DFT results

| formula | symmetry | system | functional | resistivity ρ at 300 K [μΩ-cm] |
|---|---|---|---|---|
| HfNbN2 | P-6m2 | 3 + 3 superlattice | DFT (r2SCAN) | 65.4 |
| RhNiMo2 | Cmmm | - | DFT (r2SCAN) | 17.4 |